DFT results

formula	symmetry	case	method	result
Ba3PbO4	Amm2	-	HSE06+D3	calculated band gap 2.71 eV
Ti2TaGe	P4/mmm	Pb_Ge center, on 1 of 8 sublattice sites	GGA-PBEsol	substitution energy 1.68 eV
Ta3Ru4Cu	Pmmm	neutral V_Ta center (14-fold site), 32-atom supercell	HSE	density of states within about 0.4 eV of the Fermi level 0.359 states/eV per atom
(010) Zr8N2O surface	C2/m	film thickness 11.5 Å	HSE	calculated band gap 0.00 eV